tantalum disilicide (P6222), Zr-for-Ta substitution (ZrTa), rich limits set by the pure elements or spontaneous vacancies, ignoring other compounds | PBEsol on r2SCAN geometries (remark: not checked against measurements) | solution energy (Ta-rich, Zr from bulk Zr): -0.20 eV | solution energy (Si-rich, Zr from bulk Zr): -1.94 eV
TiTaN2 (I41/amd), Ge-for-Ta substitution (GeTa), an ordered alloy | r²SCAN (remark: not checked against measurements) | solution energy (against bulk Ge and bulk Ta): 3.97 eV
interstitially incorporated Rh in amorphous AlN, charge +1, Fermi level at mid-gap, mean over cells' lowest sites | r2SCAN+rVV10 on r2SCAN geometries (remark: not checked against measurements; a learned potential made the glass; the glass settled further in some cells) | solution energy (against bulk Rh): 2.02 eV | solution energy (against a free Rh atom): -3.77 eV
an extra Ga atom in amorphous Zn2SiO4, charge +1, Fermi level at mid-gap, mean over cells' lowest sites | PBEsol on r2SCAN geometries (remark: not checked against measurements; a learned potential made the glass) | solution energy (against bulk Ga): -0.96 eV | solution energy (against a free Ga atom): -4.02 eV
NiSi2 (Fm-3m), K on Ni's site, rich limits set by the pure elements or spontaneous vacancies, ignoring other compounds | optB86b-vdW on r2SCAN geometries (remark: not checked against measurements) | solution energy (Ni-rich, K from bulk K): 7.64 eV | solution energy (Si-rich, K from bulk K): 6.66 eV
palladium silicide (P-62m), Zr-for-Pd substitution (ZrPd), the lowest of the inequivalent sites | RPBE on r2SCAN geometries (remark: not checked against measurements; the whole cell distorts, so it may depend on the cell's size) | solution energy (against bulk Zr and bulk Pd): -0.33 eV
dinickel silicide (Pnma), Ru at an interstitial site (Ru_{i}) | RPBE on r2SCAN geometries (remark: not checked against measurements; it pushes an atom of Ni off its site) | solution energy (against bulk Ru): 2.76 eV
Ti2AlN (P63/mmc), Ga-for-Ti substitution (GaTi) | optB86b-vdW on r2SCAN geometries (remark: not checked against measurements) | solution energy (against bulk Ga and bulk Ti): 3.13 eV
interstitially incorporated Rh in amorphous ZrSiO4, charge +2, Fermi level at mid-gap, mean over cells' lowest sites | DD-PBE0 on r2SCAN geometries (remark: not checked against measurements; a learned potential made the glass) | solution energy (against a free Rh atom): -2.94 eV
pentatitanium trisilicide (P63/mcm), In-for-Si substitution (InSi), rich limits set by the pure elements or spontaneous vacancies, ignoring other compounds | r²SCAN (remark: not checked against measurements) | solution energy (Ti-rich, In from bulk In): 0.07 eV | solution energy (Si-rich, In from bulk In): 2.24 eV
Rh (Fm-3m), Sc on Rh's site | PBEsol on r2SCAN geometries (remark: not checked against measurements) | solution energy (against bulk Sc): -2.00 eV
tungsten (Pm-3n), substitutional Sb (SbW), the lowest of the inequivalent sites | optB86b-vdW on r2SCAN geometries (remark: not checked against measurements) | solution energy (against bulk Sb): 1.93 eV
ZrSi2 (Cmcm), Sb on Si's site, the lowest of the inequivalent sites, rich limits set by the pure elements or spontaneous vacancies, ignoring other compounds | PBEsol on r2SCAN geometries (remark: not checked against measurements) | solution energy (Zr-rich, Sb from bulk Sb): -0.23 eV | solution energy (Si-rich, Sb from bulk Sb): 0.91 eV
hafnium nitride (Fm-3m), Ga-for-Hf substitution (GaHf) | r²SCAN (remark: not checked against measurements) | solution energy (against bulk Ga and bulk Hf): 4.35 eV
molybdenum disilicide (I4/mmm), Fe-for-Mo substitution (FeMo) | PBEsol on r2SCAN geometries (remark: not checked against measurements; may not be converged with the cell's size) | solution energy (against bulk Fe and bulk Mo): 1.34 eV
interstitial Ti atom in organosilicate glass (SiCOH) with 25% CH2 bridges, charge +2, Fermi level at mid-gap, mean over cells' lowest sites | r2SCAN+rVV10 on r2SCAN geometries (remark: not checked against measurements; the glass is a bond-switching model) | solution energy (against bulk Ti): 2.45 eV | solution energy (against a free Ti atom): -2.42 eV
atomic Ir incorporated interstitially in silicon-rich a-SiN:H ([H] = 13 at.%), charge -1, Fermi level at mid-gap, mean over cells' lowest sites | DD-PBE0 on r2SCAN geometries (remark: not checked against measurements; the glass is a bond-switching model) | solution energy (against a free Ir atom): -6.57 eV
TaB2 (P6/mmm), Rh on Ta's site | r²SCAN (remark: not checked against measurements; the ideal crystal is unstable in this method) | solution energy (against bulk Rh and bulk Ta): 1.72 eV
molybdenum phosphide (P-6m2), Cd-for-P substitution (CdP), rich limits set by the pure elements or spontaneous vacancies, ignoring other compounds | PBEsol on r2SCAN geometries (remark: not checked against measurements) | solution energy (Mo-rich, Cd from bulk Cd): 2.44 eV | solution energy (P-rich, Cd from bulk Cd): 3.97 eV
vanadium nitride (P-6m2), Y-for-vanadium substitution (Y_{V}) | RPBE on r2SCAN geometries (remark: not checked against measurements; a structure wasn't relaxed in its final electronic state) | solution energy (against bulk Y and bulk V): 3.52 eV
rhodium silicide (Pnma), one C atom captured by the Rh monovacancy, C next to 4 Si and 1 Rh, host Si displaced off the lattice sites, including the vacancy's formation, C taken from CH4 with release of H2, removed Rh referred to the pure element | r2SCAN+rVV10 on rescaled r2SCAN geometries (remark: not checked against measurements) | solution energy (without zero-point energy): 5.71 eV | solution energy (with zero-point energy from r2SCAN): 5.16 eV
diniobium nitride (P-31m), one C atom captured by the Nb monovacancy, C next to 5 Nb and 2 N, including the vacancy's formation, C taken from diamond, removed Nb referred to the pure element | r2SCAN+rVV10 on rescaled r2SCAN geometries (remark: not checked against measurements; a site further from the vacancy may bind it more) | solution energy (without zero-point energy): 2.57 eV
molybdenum mononitride (Pnma), Ga-for-Mo substitution (GaMo) | PBEsol on r2SCAN geometries (remark: not checked against measurements; the perfect host can distort, which makes this less sure) | solution energy (against bulk Ga and bulk Mo): 2.04 eV
an extra Sr atom in porous organosilicate glass (SiCOH) with two methyl groups to three Si, charge 0, mean over cells' lowest sites | r²SCAN (remark: not checked against measurements; the glass is a bond-switching model) | solution energy (against bulk Sr): 0.07 eV | solution energy (against a free Sr atom): -1.75 eV
nickel monoaluminide (Pm-3m), He at an interstitial site (He_{i}), most stable site, He next to 1 Ni and 1 Al, He taken from He gas | r²SCAN (remark: not checked against measurements) | solution energy (without zero-point energy): 5.00 eV | solution energy (with zero-point energy): 5.10 eV
Mo3Si (Pm-3n), Ta on Mo's site, rich limits set by the pure elements or spontaneous vacancies, ignoring other compounds | RPBE on r2SCAN geometries (remark: not checked against measurements) | solution energy (Mo-rich, Ta from bulk Ta): -0.18 eV | solution energy (Si-rich, Ta from bulk Ta): -0.59 eV
niobium (Im-3m), substitutional Be (BeNb) | PBEsol on r2SCAN geometries (remark: not checked against measurements) | solution energy (against bulk Be): 0.66 eV
Mo3Al (Pm-3n), one C atom captured by the Mo monovacancy, C next to 4 Mo and 2 Al, including the vacancy's formation, C taken from diamond, removed Mo referred to the pure element | r2SCAN+rVV10 on rescaled r2SCAN geometries (remark: not checked against measurements) | solution energy (without zero-point energy): 4.21 eV
rhodium aluminide (Pm-3m), one P atom captured by the Rh monovacancy, P next to 8 Al and 6 Rh, including the vacancy's formation, P taken from PH3 with release of H2, removed Rh referred to the pure element | RPBE on rescaled r2SCAN geometries (remark: not checked against measurements) | solution energy (without zero-point energy): 3.49 eV | solution energy (with zero-point energy from r2SCAN): 3.30 eV
ruthenium dioxide (P42/mnm), one S atom captured by the Ru monovacancy, S next to 3 O, including the vacancy's formation, S taken from S2 gas, removed Ru referred to the pure element | RPBE on rescaled r2SCAN geometries (remark: not checked against measurements; run without spin, though r2SCAN would give the crystal moments) | solution energy (without zero-point energy): 1.87 eV | solution energy (with zero-point energy from r2SCAN): 1.94 eV
ScAl (Pm-3m), Sb-for-Al substitution (SbAl), rich limits set by the pure elements or spontaneous vacancies, ignoring other compounds | PBEsol on r2SCAN geometries (remark: not checked against measurements) | solution energy (Sc-rich, Sb from bulk Sb): -0.80 eV | solution energy (Al-rich, Sb from bulk Sb): 0.13 eV
dimolybdenum carbide (Pbcn), Bi-for-C substitution (BiC) | optB86b-vdW on r2SCAN geometries (remark: not checked against measurements) | solution energy (against bulk Bi and diamond): 8.77 eV